Calculated properties

[PBEsol] K2Sn2Se5 [C2/c], +1% biaxial strain in the (010) plane: longest distance from K to its first shell of neighbours = 4.191 Å, strain normal to the (010) plane = -1.239 %
[PBE] orthorhombic KBiHf2O6 [Amm2, no. 38], +1.5% (001) biaxial strain: longest distance from K to its first shell of neighbours = 3.608 Å, strain normal to the (001) plane = -1.218 %